At the HSE level, CdCaC₂N₄ in R-3m (1/1 SL) shows a theoretical energy gap of 4.19 eV.
According to MACE-MPA-0 (machine-learned potential), NiSrP in P-6m2 has a volume per atom of 20.1 A^3/atom.
According to OFR2, Hf2SbS in R3m has a volume per atom of 19.8 A^3/atom.
At the GGA-PBEsol level, ordered Mg₀.₅Hg₀.₅Se₀.₇₅S₀.₂₅ in Pm shows a theoretical energy gap of 0.57 eV.
At the DD-r2SCANH level, MnK₂Cl₄Br₂ in I4/mmm (ε_biax = +1.2% in the (001) plane) shows a theoretical energy gap of 2.07 eV.
At the GGA-PBEsol level, MnFeLaSi₂ in I-4m2 shows a lowest zone-center optical phonon frequency (negative if imaginary) of 157.1 cm-1.
At the r²SCAN level, Al₄PBiSb₂ in P-4m2 shows a crystallographic density Dx of 4.452 g cm⁻³, a mean NN distance of 2.590 angstrom, a lattice parameter a of 4.274 angstrom, a unit-cell parameter c of 12.07 angstrom and an average nearest-neighbor distance at the 4-coordinate Bi site of 2.706 angstrom.
At the HSE level, Sc₂Te₂Se in Cc shows a theoretical min. direct gap of 1.343 eV.
At the r2SCANh level, PbPdTi in F-43m (with the lattice vectors of TiPdSn) shows a theoretical min. direct gap of 1.698 eV.
According to vdW-DF-cx, Sc3InB4 in Pmmm has a density of states N(E) averaged over approximately EF ± 0.2 eV of 0.385 states/eV per atom.
At the HSE level, gallium antimonate (GaSbO₄) in F-43m shows a theoretical energy gap of 3.93 eV.
According to DFT-LDA, rock-salt CaSe in Fm-3m has a volume per atom of 24.4 A^3/atom.
According to r2SCAN+D3(BJ), Sn₂Ti₃S₅Se₅ in P3m1 (pressurized to 2 GPa) has a lowest zone-center optical phonon frequency (negative if imaginary) of 19.28 cm-1.
According to MACE-MPA-0 (machine-learned potential), Ga₂Pd₂HfLa in P-3m1 has a lowest zone-center optical phonon frequency (negative if imaginary) of 57.46 cm-1.
At the HSE level, Ti2SSeTe2 in C2 (on the lattice of Sn2SSeTe2) shows a theoretical energy gap of 0.59 eV.
At the r²SCAN level, MnCsSe₂ in I-4m2 shows a lowest zone-center optical phonon frequency (negative if imaginary) of 64.24 cm-1.